DFT results

BaCaSn [P4/nmm, No. 129] | r2SCAN meta-GGA | atomic volume 39 Å³/atom
Li4WO5 [P-1, No. 2] | r2SCAN+U | atomic volume 9 Å³/atom